Crystal & System & Functional & Remark & (1+/1-) thermodynamic transition level below the conduction band edge [eV] \\
\hline
substitutional Cl at the O site in amorphous InGaZnO$_4$ & O site, first coordination shell in the undefected structure: 2 Ga (1.89, 1.89 Å) + 1 In (2.20 Å) & HSE06 & a learned potential made the glass; not checked against measurements; one site in one model & -0.78 \\